Calculated properties

Calculations on a shorted capacitor of polar (Pca21) Hf0.5Zr0.5O2 (001) between W(110) electrodes (8 cation planes thick, ordered alloy, bcc W strained to fit the film, single domain, polarization counted from cubic fluorite, with Ge in place of all the outermost cations at its top interface, polarized toward the top interface, at the interface that the polarization points away from) with r2SCAN+rVV10 (remark: not checked against measurements; an interface reacted) yield an areal density of contacts from the film's O to the electrode's W of 18.9 per nm², a shortest length of contacts from the film's O to the electrode's W of 2.07 Å, a mean length of contacts from the film's O to the electrode's W of 2.18 Å, an areal density of contacts from the film's Zr to the electrode's W of 13.9 per nm², a shortest length of contacts from the film's Zr to the electrode's W of 2.93 Å and a mean length of contacts from the film's Zr to the electrode's W of 3.40 Å.